First-principles data

According to RPBE+D4, diffusion of the interstitial O along the coincidence interface of Si-terminated CoSi2(111) with two sheets of graphene (3 surface cells on 7 of graphene, rotated 10.9°, with graphene strained by 0.1% and 0.1%) (remark: the same calculation in r2SCAN missed its lab check; an idealized interface) has a segregation energy of the defect from the CoSi2 lattice interior (negative = trapped at the boundary) of -1.83 eV.

At the r2SCAN meta-GGA level, diffusion of the Si vacancy along the coincidence interface of Si-terminated CoSi2(111) with Ti(0001) (7:12 surface unit cells, twist angle 10.9°, in-plane strain in Ti of -2.2% and -2.2%) (remark: this method missed its lab check; an idealized interface; metastable, as the host can rebuild around the defect; the host has moments that may be an artifact; not relaxed in its magnetic state; the interface was relaxed in a higher electronic state) shows a segregation energy of the defect from the CoSi2 lattice interior (negative = trapped at the boundary) of -0.80 eV.